| Crystal | Space group | System | Functional | Remark | Result |
|---|---|---|---|---|---|
| Rh$_6$Ti$_2$B | Fm$\bar{3}$m | - | LDA | - | mean density of states in a window of roughly ±0.4 eV centred on E$_F$ 0.548 states/eV per atom |
| WTi$_4$Ge$_3$ | C2/c | neutral $\mathrm{V_{Ge}}$ defect (next to 8 Ti and 2 W), 32-atom cell | vdW-DF-cx | - | mean density of states in a window of roughly ±0.4 eV centred on E$_F$ 0.894 states/eV per atom |
| Nb$_2$PtSe$_6$ | C2/m | - | rVV10 | - | mean density of states in a window of roughly ±0.4 eV centred on E$_F$ 0.237 states/eV per atom |
| PtKF$_6$ | R$\bar{3}$m | $\mathrm{Sr_{K}}$ defect, 12.5% Sr | HSEsol | doubtful: the cells may be in different spin or electronic states, so their differences needn't come from the stated change | mean density of states in a window of roughly ±0.4 eV centred on E$_F$ 0.443 states/eV per atom |
| In$_9$LaCa$_2$ | P4/mmm | $\mathrm{Sr_{Ca}}$ defect, 1 in 4 | OFR2 | - | mean density of states in a window of roughly ±0.4 eV centred on E$_F$ 0.517 states/eV per atom |
| Mg$_4$Ca$_3$Sr | P4/mmm | neutral $\mathrm{Ca_{Sr}}$ defect, 32-atom cell | OFR2 | - | mean density of states in a window of roughly ±0.4 eV centred on E$_F$ 0.837 states/eV per atom |
| Au$_3$F$_8$ | P2$_1$/c | $\mathrm{O_{F}}$ defect (site 1 of 4), 6.25% O | optB88-vdW | - | mean density of states in a window of roughly ±0.4 eV centred on E$_F$ 0.284 states/eV per atom |
| V6CrGe | Pm-3 | - | TPSS | - | mean density of states in a window of roughly ±0.4 eV centred on E$_F$ 0.944 states/eV per atom |
| MnNi5P | P4/mmm | neutral P vacancy, 28-atom cell | HSE06 | - | mean density of states in a window of roughly ±0.4 eV centred on E$_F$ 0.329 states/eV per atom; electron spin polarization in an energy window around E$_F$ -17.92 %; total magnetization of the cell 26.41 μB; maximum site-projected spin moment 4.099 μB |
| AlAg$_6$Mg | P4/mmm | $\mathrm{Cd_{Al}}$ defect, 1 in 4 | GGA-PBEsol | - | mean density of states in a window of roughly ±0.4 eV centred on E$_F$ 0.286 states/eV per atom |
| HfZr4TiN6 | P3m1 | Sn substituting for Zr (site 1 of 4), 1 in 16 | optB88-vdW | - | mean density of states in a window of roughly ±0.4 eV centred on E$_F$ 0.358 states/eV per atom |
| CoCrV$_4$ | P4/mmm | neutral $\mathrm{Co_{Cr}}$ defect, 24-atom cell | r²SCAN | - | mean density of states in a window of roughly ±0.4 eV centred on E$_F$ 1.037 states/eV per atom |
| GaCuZr | F$\bar{4}$3m | - | r²SCAN | - | mean density of states in a window of roughly ±0.4 eV centred on E$_F$ 0.196 states/eV per atom |
| purple plague (Al$_2$Au) | Fm$\bar{3}$m | $\mathrm{Zn_{Al}}$ defect, 1 in 16 | GGA-PBEsol | - | mean density of states in a window of roughly ±0.4 eV centred on E$_F$ 0.304 states/eV per atom |
| Ba8AuN2 | C2/m | Sr substituting for Ba (6-fold site), 12.5% Sr | r²SCAN+SOC | - | mean density of states in a window of roughly ±0.4 eV centred on E$_F$ 0.811 states/eV per atom |
| Al$_4$Ga$_2$N$_5$P | P3m1 | neutral $\mathrm{P_{Al}}$ defect (site 4 of 4), 36-atom cell | BLYP | - | mean density of states in a window of roughly ±0.4 eV centred on E$_F$ 0.060 states/eV per atom |